1. orthorhombic ScSbTe3 (Pnma, No. 62): G0W0 with spin-orbit coupling calculated band gap 1.1 eV
2. LaAuSb2 (P4/nmm): r²SCAN density 9.08 g/cm³, energy above competing phases 40 meV/atom, cohesive energy 3.96 eV/atom, states at Fermi level 0.24 per eV per atom